First-principles data

formula, space group, theory, result
CuCr2WO8, Cmmm, r2SCAN+U, imaginary part of the interband dielectric function at 3 eV 2.5; imaginary part of the interband dielectric function at 5 eV 6.5
tetragonal Ge1 Pt5 Sn1, P4/mmm, r2SCAN, imaginary part of the interband dielectric function at 0.5 eV 11; imaginary part of the interband dielectric function at 0.75 eV 14; imaginary part of the interband dielectric function at 1 eV 18; imaginary part of the interband dielectric function at 1.25 eV 60; imaginary part of the interband dielectric function at 1.5 eV 57; imaginary part of the interband dielectric function at 2 eV 31
hexagonal Al2 Rh3 Sr1, P6/mmm, r2SCAN, imaginary part of the interband dielectric function at 3 eV 6.6; imaginary part of the interband dielectric function at 5 eV 4.7
triclinic P4 Pd1 Si4, P1, r2SCAN, imaginary part of the interband dielectric function at 3 eV 15; imaginary part of the interband dielectric function at 5 eV 14
hexagonal Al1 Cu1 Zr1, P6̄2m, r2SCAN, imaginary part of the interband dielectric function at 0.5 eV 46; imaginary part of the interband dielectric function at 0.75 eV 48; imaginary part of the interband dielectric function at 1 eV 50; imaginary part of the interband dielectric function at 1.25 eV 37; imaginary part of the interband dielectric function at 1.5 eV 29; imaginary part of the interband dielectric function at 2 eV 23
tetragonal Cu1 Rh5 Zn4, P4/mmm, r2SCAN, imaginary part of the interband dielectric function at 3 eV 12; imaginary part of the interband dielectric function at 5 eV 4.7
orthorhombic B6 Ni1 Sc2, Pbam, r2SCAN, imaginary part of the interband dielectric function at 3 eV 12; imaginary part of the interband dielectric function at 5 eV 7.7
orthorhombic Ga4 In2 Mg1, Cmmm, r2SCAN, imaginary part of the interband dielectric function at 3 eV 7.9; imaginary part of the interband dielectric function at 5 eV 1.4
tetragonal B2 Ce3 Ir2 N3, I4/mmm, r2SCAN, imaginary part of the interband dielectric function at 3 eV 13; imaginary part of the interband dielectric function at 5 eV 6.4
hexagonal Sb2 Ti6 Zn1, P6̄2m, r2SCAN, imaginary part of the interband dielectric function at 3 eV 14; imaginary part of the interband dielectric function at 5 eV 8.1
tetragonal Ge2 Ni9 Pt1, P4/mmm, r2SCAN, imaginary part of the interband dielectric function at 0.5 eV 137; imaginary part of the interband dielectric function at 0.75 eV 76; imaginary part of the interband dielectric function at 1 eV 65; imaginary part of the interband dielectric function at 1.25 eV 43; imaginary part of the interband dielectric function at 1.5 eV 35; imaginary part of the interband dielectric function at 2 eV 23
ScRhIrSn, I-4m2, r2SCAN, imaginary part of the interband dielectric function at 0.5 eV 9.5; imaginary part of the interband dielectric function at 0.75 eV 10; imaginary part of the interband dielectric function at 1 eV 16; imaginary part of the interband dielectric function at 1.25 eV 15; imaginary part of the interband dielectric function at 1.5 eV 15; imaginary part of the interband dielectric function at 2 eV 18
tetragonal N1 Ni1 Si1 Sr1, P4/nmm, r2SCAN, imaginary part of the interband dielectric function at 0.5 eV 39; imaginary part of the interband dielectric function at 0.75 eV 15; imaginary part of the interband dielectric function at 1 eV 7.9; imaginary part of the interband dielectric function at 1.25 eV 7.4; imaginary part of the interband dielectric function at 1.5 eV 6.7; imaginary part of the interband dielectric function at 2 eV 6.7
Sr7Al13, P-3m1, r2SCAN, imaginary part of the interband dielectric function at 0.5 eV 68; imaginary part of the interband dielectric function at 0.75 eV 45; imaginary part of the interband dielectric function at 1 eV 35; imaginary part of the interband dielectric function at 1.25 eV 30; imaginary part of the interband dielectric function at 1.5 eV 26; imaginary part of the interband dielectric function at 2 eV 18
monoclinic Ag1 Ir1 La2 Zn1, P2₁/m, r2SCAN, imaginary part of the interband dielectric function at 0.5 eV 89; imaginary part of the interband dielectric function at 0.75 eV 61; imaginary part of the interband dielectric function at 1 eV 42; imaginary part of the interband dielectric function at 1.25 eV 27; imaginary part of the interband dielectric function at 1.5 eV 20; imaginary part of the interband dielectric function at 2 eV 15
cubic Pb1 Pu3, Pm3̄m, r2SCAN, imaginary part of the interband dielectric function at 3 eV 15; imaginary part of the interband dielectric function at 5 eV 8.7
AgBiGeTe3, Imm2, r2SCAN+rVV10, imaginary part of the interband dielectric function at 3 eV 11; imaginary part of the interband dielectric function at 5 eV 3.1
orthorhombic Ag3 Mg1 Zn4, Immm, r2SCAN, imaginary part of the interband dielectric function at 3 eV 8.1; imaginary part of the interband dielectric function at 5 eV 2.5
tetragonal Al3 Ga1 Y2 Zn4, P4̄m2, r2SCAN, imaginary part of the interband dielectric function at 3 eV 21; imaginary part of the interband dielectric function at 5 eV 6.9
orthorhombic Ag6 Ca3 In5, Immm, r2SCAN, imaginary part of the interband dielectric function at 3 eV 7.7; imaginary part of the interband dielectric function at 5 eV 4.5
hexagonal La1 Mg1 Pt1, P6̄2m, r2SCAN, imaginary part of the interband dielectric function at 0.5 eV 81; imaginary part of the interband dielectric function at 0.75 eV 45; imaginary part of the interband dielectric function at 1 eV 37; imaginary part of the interband dielectric function at 1.25 eV 28; imaginary part of the interband dielectric function at 1.5 eV 17; imaginary part of the interband dielectric function at 2 eV 16
Ni4Cu3Sn, Pmma, r2SCAN, imaginary part of the interband dielectric function at 3 eV 9.8; imaginary part of the interband dielectric function at 5 eV 8.6
ZrZnGaAl, Pmmm, r2SCAN, imaginary part of the interband dielectric function at 0.5 eV 5.6; imaginary part of the interband dielectric function at 0.75 eV 11; imaginary part of the interband dielectric function at 1 eV 12; imaginary part of the interband dielectric function at 1.25 eV 12; imaginary part of the interband dielectric function at 1.5 eV 13; imaginary part of the interband dielectric function at 2 eV 19
B32 NaTl, -, r2SCAN, imaginary part of the interband dielectric function at 3 eV 8.6; imaginary part of the interband dielectric function at 5 eV 2.4
orthorhombic La1 Rh1 Zn1, Pnma, r2SCAN, imaginary part of the interband dielectric function at 3 eV 15; imaginary part of the interband dielectric function at 5 eV 8.0
tetragonal Co5 Ti4 Y1, P4/mmm, r2SCAN, imaginary part of the interband dielectric function at 0.5 eV 52; imaginary part of the interband dielectric function at 0.75 eV 23; imaginary part of the interband dielectric function at 1 eV 13; imaginary part of the interband dielectric function at 1.25 eV 14; imaginary part of the interband dielectric function at 1.5 eV 17; imaginary part of the interband dielectric function at 2 eV 21
tetragonal Al1 Rh1 Sc2, P4/mmm, r2SCAN, imaginary part of the interband dielectric function at 0.5 eV 15; imaginary part of the interband dielectric function at 0.75 eV 38; imaginary part of the interband dielectric function at 1 eV 33; imaginary part of the interband dielectric function at 1.25 eV 19; imaginary part of the interband dielectric function at 1.5 eV 18; imaginary part of the interband dielectric function at 2 eV 17
orthorhombic Cr1 Sn2, Fddd, r2SCAN, imaginary part of the interband dielectric function at 3 eV 20; imaginary part of the interband dielectric function at 5 eV 8.1
rhombohedral C4 Ti3 W1, R3̄m, r2SCAN, imaginary part of the interband dielectric function at 0.5 eV 39; imaginary part of the interband dielectric function at 0.75 eV 75; imaginary part of the interband dielectric function at 1 eV 34; imaginary part of the interband dielectric function at 1.25 eV 17; imaginary part of the interband dielectric function at 1.5 eV 13; imaginary part of the interband dielectric function at 2 eV 12
hexagonal Cu2 La2 Si1 Sn1, P6̄m2, r2SCAN, imaginary part of the interband dielectric function at 3 eV 12; imaginary part of the interband dielectric function at 5 eV 8.4
monoclinic C3 Mg1 S6 Ta6, C2/m, r2SCAN, imaginary part of the interband dielectric function at 0.5 eV 16; imaginary part of the interband dielectric function at 0.75 eV 13; imaginary part of the interband dielectric function at 1 eV 10; imaginary part of the interband dielectric function at 1.25 eV 3.9; imaginary part of the interband dielectric function at 1.5 eV 2.3; imaginary part of the interband dielectric function at 2 eV 3.2
monoclinic Pd1 Se2 Te2, C2/m, r2SCAN+rVV10, imaginary part of the interband dielectric function at 0.5 eV 16; imaginary part of the interband dielectric function at 0.75 eV 27; imaginary part of the interband dielectric function at 1 eV 27; imaginary part of the interband dielectric function at 1.25 eV 28; imaginary part of the interband dielectric function at 1.5 eV 26; imaginary part of the interband dielectric function at 2 eV 14